First-principles data

crystal; symmetry; system; functional; remark; result; measured
Cd5HgS4Se2; P3m1, No. 156; -; M06-SX; -; computed lowest direct band-gap energy E_dir 1.384 eV; -
Sn2GeZnS4; Pm; -; r2SCAN+rVV10; -; atomic volume 23.2 Å^3/atom; -
MnTi2S4; C2/m, No. 12; P = 2 GPa; TM; -; net magnetization 0.45 μB per atom; -
BaAl2Zr2O8; P-3, No. 147; -; HSE06 hybrid DFT; -; computed lowest direct band-gap energy E_dir 6.057 eV; -
Zr2PdAuGa2; P-3m1, No. 164; P-3m1-ordered, unlike-pair fraction 25%; HSE06 hybrid DFT; -; computed E_gap 0.00 eV; -
Ta2WGe2; P4/mbm; +3% biaxial strain in the (001) plane; r2SCAN meta-GGA; -; atomic volume 16.5 Å^3/atom; -
RuPd8; I4/mmm, No. 139; -; DFT (PBEsol); without LO-TO splitting; maximum zone-center phonon frequency (no LO-TO splitting) 207 cm⁻¹; -
AuPb; P21/m; -; WC; -; "density of states within about 0.2 eV of the Fermi energy 0.411 states/eV per atom; mean Fermi velocity ⟨vF⟩ 9.679 10⁵ m/s"; -
Ca2In3MnS8; R-3m; -; DFT-LDA; doubtful; E_form -1.01 eV atom⁻¹; -
GeP2 (germanium diphosphide); Pa-3, No. 205; -; TM; -; density of states within about 0.4 eV of the Fermi energy 0.214 states/eV per atom; -
Fe5Pt4Ni; Pmmm, No. 47; (001) in-plane biaxial strain of +3.6%; DFT (PBEsol); -; "density of states within about 0.2 eV of the Fermi energy 0.705 states/eV per atom; near-EF spin polarization -41.08 %; highest spin magnetic moment among all atomic sites 2.964 Bohr magnetons; strain energy 45.22 meV/atom; mean in-plane stress (negative in compression) 14.51 GPa"; -
Co2PdNi9; P4/mmm, No. 123; -; EAM (force field); -; "modulus of rigidity (Hill average) 73.00 GPa; Young's modulus (Voigt–Reuss–Hill average) 192.2 GPa; stiffness matrix element C11 232.3 GPa; stiffness matrix element C12 148.5 GPa; stiffness matrix element C13 146.9 GPa; stiffness matrix element C33 221.1 GPa"; -
Pb3In2O5Se; P4/mmm, No. 123; -; r2SCAN meta-GGA; doubtful: the cell is unstable against strain in DFT; "stiffness matrix element C11 163.6 GPa; stiffness matrix element C12 120.0 GPa; stiffness matrix element C13 67.20 GPa; stiffness matrix element C33 98.24 GPa; stiffness matrix element C44 -131.4 GPa"; -
CaHfSiGeO7; P1, No. 1; -; vdW-DF-C09; -; computed lowest direct band-gap energy E_dir 4.545 eV; -
Ba2FeTaO6 (barium iron tantalate); P4/mmm, No. 123; (001) in-plane biaxial strain of +0.8%; HSE12s; not the ground state; net magnetization 0.50 μB per atom; -
Ag15P4S16Cl3; I-43d, No. 220; (110) in-plane biaxial strain of +3%; HSE06 hybrid DFT; -; "computed lowest direct band-gap energy E_dir 2.443 eV; strain energy 7.026 meV/atom; mean in-plane stress (negative in compression) 1.698 GPa"; -
CuAl2-type iron digermanide; -; -; HISS; -; "density of states within about 0.2 eV of the Fermi energy 0.238 states/eV per atom; near-EF spin polarization 27.71 %; highest spin magnetic moment among all atomic sites 2.685 Bohr magnetons"; ordered moment = 1 μB (for Fe, 4.2 K, approximate)
Co4AgIr; P4/mmm; -; WC; -; net magnetization 1.08 μB per atom; -
Sn3GeTe4; P2/c, No. 13; -; DFT (PBEsol); -; "reflectivity at 589 nm 77.08 %; index of refraction at 589 nm 2.829; optical constant k at λ = 589 nm 5.891; index of refraction at 193 nm 1.428; optical constant k at λ = 193 nm 2.068"; -
Cu2ZnO4; I41/a, No. 88; (001) in-plane biaxial strain of +1.2%; DFT (PBEsol); -; "strain energy 1.957 meV/atom; mean in-plane stress (negative in compression) 2.890 GPa"; -
InAl2As3; Imm2; -; r2SCAN meta-GGA; -; hole effective mass mh* harmonically averaged over directions 0.232 m_0; -
ZrV2N; Cmmm; -; MS-B86bl; -; atomic volume 13.4 Å^3/atom; -
B20-type manganese monogermanide; -; (111) biaxial strain, ε∥ = +2%, ε⊥ = 0; DFT (PBEsol); -; net magnetization 0.98 μB per atom; "unstrained MnGe (B20, P213): saturation moment per atom = 0.95 μB (in a saturating field, 5 K, approximate; field-induced technical saturation above about 13 T, helimagnet, magnetization curves)"
21H-silicon carbide; -; (0001) biaxial strain, ε∥ = +2%, ε⊥ = 0; HSE06 hybrid DFT; -; electron effective mass 0.45 m_0; unstrained SiC (α, wurtzite, P63mc): electron mass = 0.6 m_e